{"formula": "gaseous Mn(CO)(CNMe)", "case": "name: carbonyl(methyl isocyanide)manganese", "xc": "ωB97M-V//ωB97X-D3(BJ)", "remark": "not checked against measurements", "adiabatic ionization energy [eV]": 5.03}
{"formula": "gaseous CrO2H(OiPr)", "case": "name: hydrido(isopropoxo)dioxochromium", "xc": "CCSD(T)//ωB97X-D3(BJ)", "remark": "not checked against measurements; a large triples correction; spin-contaminated", "adiabatic IE with rearrangement upon ionization [eV]": 7.82}
{"formula": "gaseous W(O)Et3", "case": "name: triethyloxotungsten", "xc": "ωB97M-V//ωB97X-D3(BJ)", "remark": "not checked against measurements", "adiabatic ionization energy [eV]": 6.31}
{"formula": "gaseous SnCl3(NSi2H6)", "case": "name: trichloro(disilylamido)tin", "xc": "CCSD(T)//ωB97X-D3(BJ)", "remark": "not checked against measurements; the ion is at best metastable", "adiabatic ionization energy [eV]": 9.46}
{"formula": "gaseous Mn2(CO)10", "case": "name: dimanganese decacarbonyl", "xc": "B2GP-PLYP-D3(BJ)//ωB97X-D3(BJ)", "remark": "this method's mean absolute error is over its lab check's limit; the double hybrid and the other functionals disagree", "adiabatic ionization energy [eV]": 9.14}
{"formula": "gaseous SbCl2(NEtMe)", "case": "name: dichloro(ethylmethylamido)antimony", "xc": "B2GP-PLYP-D3(BJ)//ωB97X-D3(BJ)", "remark": "not checked against measurements; the ion is at best metastable", "adiabatic ionization energy [eV]": 8.04}
{"formula": "gaseous MoCl3(thf)2", "case": "name: trichlorobis(tetrahydrofuran)molybdenum", "xc": "ωB97M-V//ωB97X-D3(BJ)", "remark": "not checked against measurements", "adiabatic ionization energy [eV]": 6.39}
{"formula": "gaseous TeMe(NiPr2)", "case": "name: (diisopropylamido)(methyl)tellurium", "xc": "PBE0-D3(BJ)//ωB97X-D3(BJ)", "remark": "not checked against measurements; the ion is at best metastable", "adiabatic ionization energy [eV]": 6.76}